Computed values

In2Al4Sb3As3 in Cm by MACE-MPA-0 (machine-learned potential) => cell volume per atom 28 A^3/atom
HgZnI4, sheet by LDA => electron affinity χ 5.0 eV
K2MnHgF6 in I4/mmm by PBE+U => unit cell dimension a 6.262 Å, unit-cell parameter c 8.841 Å
Pb2ZrHfO6 in P4/mmm, on the lattice of Pb2ZrTiO6 by PBE => computed minimum direct energy gap 2.445 eV
KAlNb2O6 in P4/mmm by optB86b-vdW => density of states within about 0.2 eV of the Fermi energy 0.208 states/eV per atom
YFeO3 in Pm-3m by PBE => formation energy per atom -2.2 eV atom⁻¹
RbNbN2 in R-3m by PBE => bulk modulus B 122 GPa
ordered ReS1.5Se0.5 in P3m1 by r2SCAN+rVV10 => density of states within about 0.2 eV of the Fermi energy 0.750 states/eV per atom